Compound & Symmetry & Case & Functional & Result \\
\hline
monoclinic ScIn$_2$Al$_3$N$_6$ & Cm & - & PET-OMat-S (machine-learned potential) & bulk modulus 153 GPa \\
CuSe2 & Pa-3 & S substituting for Se, 6.25% S & WC & density of states within about 0.4 eV of the Fermi level 0.559 states/eV per atom \\
cubic Li$_3$Ag & Fm$\bar{3}$m & - & AM05 & volume 16 Å³ per atom \\
monoclinic MoSn$_2$S$_6$ & C2/m & - & HSE03 & largest spin moment on one atom 1.691 μB \\
monoclinic GeSiO$_4$ & P2$_1$ & - & LAK & volume 15 Å³ per atom \\
trigonal CuGaS$_2$ & P3m1 & (11$\bar{2}$0)-oriented surface, 3.7 Å film & DFT-PBEsol & electron affinity 3.5 eV \\
Pd2Te2SeS & Pm & I substituting for Se, 1 in 4 & r2SCAN+rVV10 & density of states within about 0.4 eV of the Fermi level 0.428 states/eV per atom \\
Ta2TiC3 & C2/m & (100) surface, 13.2 Å film & DFT-PBEsol & theoretical band gap 0.0 eV \\
tetragonal LiMnAs & P4/nmm & neutral antisite Li on the Mn sublattice (LiMn), 24-atom cell, from the pure elements & PET-OMat-S (machine-learned potential) & defect formation energy -0.7 eV \\
TiRuO4 & Cmmm & (010) surface, 10.0 Å film & DFT-PBE & density of states within about 0.2 eV of the Fermi level 0.463 states/eV per atom; spin polarisation near the Fermi level -21.91 %; largest spin moment on one atom 0.878 μB \\
tetragonal WGeSi & I4mm & (100)-oriented surface, 6.5 Å film & DFT-PBE & density of states within about 0.2 eV of the Fermi level 0.733 states/eV per atom \\
Mn$_3$Ir & - & (0001) slab, about 8 Å thick & vdW-DF-cx & density of states within about 0.2 eV of the Fermi level 1.187 states/eV per atom \\